{"compound": "AlB7N6As2", "space_group": "Pm", "method": "optB88-vdW", "formation energy from the elements [eV atom⁻¹]": -0.67}
{"compound": "Re2MoO9", "space_group": "P-3m1", "method": "GGA-PBEsol", "formation energy from the elements [eV atom⁻¹]": -1.78}